First-principles data

Calculations on the strontium copper antimonide SrCuSb [F4̄3m] with PBE+D3 (remark: without LO-TO splitting) yield a top optical phonon of 157 cm-1.
With DFT (PBE), we obtain for the sodium indium oxide NaInO₂ [R3̄m] (+2.4% (0001) biaxial strain) a mean electronic relative permittivity of 4.091 and a long-wavelength refractive index (mean over directions) of 2.023.
With WC, we obtain for Co₅Ni₂SiGe₃ [P6̄m2] a density of states within about 0.4 eV of the Fermi level of 0.866 states/eV per atom, a spin polarisation near the Fermi level of -26.69 % and a largest spin moment on one atom of 0.930 μB.
With DFT (PBEsol), we obtain for ordered In₀.₅Ga₀.₅P [P3m1] an energy of formation of -0.26 eV/atom.
With DFT (r2SCAN), we obtain for a two-dimensional crystal of CuTe₂Cl (+3.6% in-plane biaxial strain) an electron affinity of 4.18 eV.
Calculations on the zinc scandium oxide Zn₃Sc₂O₆ [R3m] (using the Zn₃In₂O₆ cell parameters) with DFT (PBE) yield a mean electron mass of 0.32 m_e.
Calculations on GeSiO4 [Cmmm] (-1% uniaxial strain along [100]) with DFT (PBEsol) yield a volume of 8.6 Å³/atom.
With DFT (PBE), we obtain for HgZnSn2O6 [R3] (-1.2% biaxial strain in the (0001) plane) a strain normal to the (0001) plane of 1.151 %.
With MACE-MPA-0+D3(BJ) (machine-learned potential), we obtain for the cerium tin oxide Ce₃SnO₈ [C2/m] a lowest optical phonon at the zone centre (negative if imaginary) of 107.8 cm⁻¹.
Calculations on ordered Hf₀.₅Zr₀.₂₅Ti₀.₂₅N [Pmm2] (-1% (001) biaxial strain) with DFT (PBE) yield a lattice constant a of 3.153 Å, a lattice constant b of 4.448 Å, a lattice constant c of 6.399 Å, a density of 10.22 g/cm³, a mean distance to the nearest neighbour of 2.212 Å and a shortest distance from N to its first shell of neighbours of 2.184 Å.
Calculations on the magnesium zinc selenide MgZn₂Se₃ [Imm2] (ε = +4.5% along [001], all other strain components zero) with DFT (r2SCAN) yield a mean electron mass of 0.15 m_e.
Calculations on β-Sn₃N₄ with DFT (r2SCAN) yield a volume of 16.6 Å³/atom.